Computed values

AM05 run on Rh7Yb4Sb6 (Im-3m, #229), Co replacing Rh (6-fold site), 1 in 14 (remark: 4f moments left out) finished: near-Fermi-level density of states (DOS, window half-width ≈ 0.4 eV) = 0.425 states/eV per atom, spin polarization ratio near the Fermi energy = -4.10 %, maximum local spin moment = 0.957 Bohr magnetons
r²SCAN run on B1 niobium(IV) carbide, Cl replacing C, 1 in 16 finished: near-Fermi-level density of states (DOS, window half-width ≈ 0.4 eV) = 0.312 states/eV per atom
GGA-PBEsol run on Pd4Y3Mg (P4/mmm, #123), neutral antisite Y on the Mg sublattice, 32-atom cell finished: near-Fermi-level density of states (DOS, window half-width ≈ 0.4 eV) = 0.534 states/eV per atom
optB88-vdW run on CsCl-type ruthenium monosilicide, Re replacing Si, 1 in 16 (remark: doubtful: the run may have ended in a false, metastable or unconverged electronic or spin state) finished: near-Fermi-level density of states (DOS, window half-width ≈ 0.4 eV) = 0.387 states/eV per atom, net magnetic moment of the simulation cell (spin only) = 0.000 Bohr magnetons, maximum local spin moment = 0.001 Bohr magnetons
r2SCAN+SOC run on Sr2Ca2La4In7Sn (Cm), close pair finished: near-Fermi-level density of states (DOS, window half-width ≈ 0.4 eV) = 0.598 states/eV per atom
TPSS run on AlCr2B2 MAB phase finished: near-Fermi-level density of states (DOS, window half-width ≈ 0.4 eV) = 0.576 states/eV per atom
OFR2 run on Nb3Au (Pm-3n), Pt substituting for Nb, 1 in 24 finished: near-Fermi-level density of states (DOS, window half-width ≈ 0.4 eV) = 1.061 states/eV per atom
optB86b-vdW run on MoZr2B6 (P6/mmm, #191), neutral vacant Zr site, 27-atom cell finished: near-Fermi-level density of states (DOS, window half-width ≈ 0.4 eV) = 0.300 states/eV per atom